At the LDA level, ReW3S4Se4 (R3m) (remark: doubtful: it includes the strain energy of another functional's geometry) shows a ΔH_mix relative to WSSe (R3m) and ReSSe (R3m) of 3.865 meV/atom.